Calculated properties

- Ta2NbO7F [Cmmm], (100) surface, ending in 2 O over Ta2NbO3F: r2SCAN surface formation energy 0.62 J/m²
- rubidium hexafluorouranate(IV) (Rb2UF6) [Cmcm], (010) facet, outermost layer 2 F, subsurface 2 Rb: r2SCAN+U surface formation energy 0.30 J/m²
- Sr2Mn2O5 [Pbam], (100) surface, ending in O (out of SrO) over Mn, Sr (out of SrO) and O: r2SCAN+U surface formation energy 1.40 J/m²
- LaPd2Al2 [P4/nmm], (100) facet, outermost layer LaPd2Al2, subsurface LaPd2Al2: r2SCAN surface formation energy 1.26 J/m²
- Ti4SiC2 [Cmcm], (100) facet, outermost layer Ti4SiC2, subsurface Ti4SiC2: r2SCAN surface formation energy 2.94 J/m²
- ScTiCu4In2 [P4/mmm], (101) facet, outermost layer a half-occupied layer of In, subsurface Cu: r2SCAN surface formation energy 1.65 J/m²
- Sb2Te5 [C2/m], (20-1) facet, outermost layer Te, subsurface Te and Sb: r2SCAN+rVV10 surface formation energy 0.12 J/m²
- Ca6ZrSe8 [Fm-3m], (110) facet, outermost layer a half-occupied layer of Se, subsurface a half-occupied layer of Ca, a half-occupied layer of Se and Ca2ZrSe4: r2SCAN+rVV10 surface formation energy 0.81 J/m²
- titanium aluminum carbide 312 (Ti3AlC2) [P63/mmc], (10-10) facet, outermost layer a half-occupied layer of TiAl, subsurface TiC: r2SCAN surface formation energy 2.89 J/m²
- EuAuIn2 [Cmcm], (001) facet, outermost layer In, subsurface EuAu: r2SCAN surface formation energy 0.93 J/m²
- scandium monosilicide (ScSi) [Pnma], (100) facet, outermost layer Sc, subsurface Si: r2SCAN surface formation energy 1.92 J/m²
- LaNb3O9 [P21/m], (001) facet, outermost layer 2 O, subsurface La: r2SCAN surface formation energy 1.33 J/m²
- Eu3Bi2S4F4 [I4/mmm], (001) facet, outermost layer BiS, subsurface S: r2SCAN+rVV10 surface formation energy 0.33 J/m²
- cesium hexafluorocobaltate(IV) (Cs2CoF6) [Fm-3m], (111) facet, outermost layer Cs, subsurface 3 F: r2SCAN+U surface formation energy 0.13 J/m²
- strontium metaborate (SrB2O4) [Pbcn], (001) facet, outermost layer O, subsurface B: r2SCAN surface formation energy 0.38 J/m²
- cubic magnesium germanide, (111) facet, outermost layer Mg, subsurface Ge: r2SCAN surface formation energy 0.65 J/m²
- monoclinic lanthanum scandium borate [C2/c], (10-2) facet, outermost layer a half-occupied layer of B4O12, subsurface LaSc3: r2SCAN surface formation energy 1.34 J/m²
- Ti4CN3 [R-3m], (01-15) surface, ending in half a plane of N over Ti, N, Ti and C: r2SCAN surface formation energy 1.99 J/m²
- lisiguangite (BiCuPtS3), (010) facet, outermost layer BiCuPtS3, subsurface BiCuPtS3: r2SCAN surface formation energy 0.72 J/m²
- copper germanium telluride (Cu2GeTe3) [Imm2], (010) facet, outermost layer CuTe, subsurface GeTe: r2SCAN+rVV10 surface formation energy 0.47 J/m²
- ScPtGa2 [Cmcm], (010) surface, ending in Pt over 2 Ga: r2SCAN surface formation energy 1.41 J/m²
- Tb3Al2 [P42/mnm], (100) surface, ending in half a plane of Tb over 2 Al: r2SCAN surface formation energy 1.17 J/m²
- Mg2Te3O8 [C2/c], (201) facet, outermost layer Te (out of MgTe), subsurface O, O, O, O, Mg (out of MgTe), Te, MgTe, O, O, O, O, O, O, O, O, MgTe and Te: r2SCAN surface formation energy 0.49 J/m²
- dysprosium antimonide (DySb) [Fm-3m], (111) facet, outermost layer a half-occupied layer of Sb, subsurface Dy: r2SCAN+rVV10 surface formation energy 1.69 J/m²
- EuSn3 [Pm-3m], (110) surface, ending in half a plane of Sn over EuSn: r2SCAN surface formation energy 0.63 J/m²
- KTlO2 [R-3m], (10-14) facet, outermost layer O, subsurface KTl: r2SCAN surface formation energy 0.44 J/m²
- NbSi [Cmcm], (010) facet, outermost layer Si, subsurface Nb: r2SCAN surface formation energy 1.74 J/m²
- PTO (PbTiO3) [P2/c], (010) facet, outermost layer Pb, subsurface 2 O and Ti: r2SCAN surface formation energy 0.54 J/m²
- Ba3Pd3In [Cmcm], (010) facet, outermost layer 2 Ba, subsurface Pd: r2SCAN surface formation energy 0.47 J/m²
- Sc3Pt2Au [P4/mmm], (001) facet, outermost layer a half-occupied layer of Au, subsurface Sc: r2SCAN surface formation energy 1.41 J/m²
- SnIrS [P21/c], (100) surface, ending in S over Ir: r2SCAN surface formation energy 0.68 J/m²
- Mg8Pd [I4/mmm], (100) facet, outermost layer Mg, subsurface 2 Mg: r2SCAN surface formation energy 0.74 J/m²